Computed values

At the r2SCAN+rVV10 level, the Mn_Ti–V_O defect complex at the 180° (100) domain wall in tetragonal BaTiO3 (clamped in a and b to SrTiO3, in the 0 charge state, at (0.5, 0.5, 0.5) and (0.5, 0.5, 0) of the paraelectric parent's unit cell, with 65 Å² of domain wall per defect) (remark: one structure has almost no gap) shows a minimum Mn bond length at the lowest-energy domain-wall site of 2.03 Å, a Q_B(Mn), lowest-energy site at the wall of 1.48 e, a magnetic moment of Mn (at its best place at the wall) of 4.23 μB, a shortest manganese bond in the energetically preferred domain of 2.02 Å, a net Bader charge of Mn in the lower-energy domain of 1.48 e and a magnetic moment of Mn (in its preferred domain) of 4.22 μB.